In3Ga5Te2Se2S4 (space group P3m1)
functional: LDA
remark: doubtful: it includes the strain energy of another functional's geometry
E_mix (ref. In4TeSeS2 and Ga4TeSeS2, both P3m1): 26.78 meV per atom

In5Ga3Te2Se2S4 (space group P3m1, No. 156)
functional: PET-OMAD-S+D3(BJ) (machine-learned potential)
remark: doubtful: the cell and its end members may not have kept one structure
E_mix (ref. In4TeSeS2 and Ga4TeSeS2, both P3m1): 15.86 meV per atom